DFT results

Within DFT-HSE06, palladium incorporated on the gallium sublattice in gallium nitride (charge -1, spin 1, about Cs symmetry, nucleus: Ga with 4 N at 1.91 to 1.95 Å, 3.19 Å from the atom with the most spin) is found to have an e²qQ/h for ⁶⁹Ga of -8.42 MHz, a ηQ of 0.05, an atomic spin population (Voronoi partitioning) of 0.004 electrons, a net s-electron spin within the atom's projector augmented-wave sphere of -0.001 electrons, a p-orbital spin population in the atom's PAW sphere of -0.001 electrons and a d contribution to the site's PAW-sphere spin magnetisation of 0.004 electrons.
Al on Ga's site next to Fe on Ga's site in beta-Ga2O3 (space group C2/m) (charge +1, spin 2, on the Ga site with 6 O at a mean 2.00 Å and the Ga site with 6 O at a mean 2.00 Å, about C1 symmetry, nucleus: Ga with 4 O at 1.82 to 1.90 Å, 3.29 Å from the atom with the most spin) was studied in DD-PBE0 on HSE06 geometries (remark: the ground state is unsure), where its e²qQ/h for ⁶⁹Ga equals 21.1 MHz and its atomic spin population (Voronoi partitioning) equals 0.005 electrons.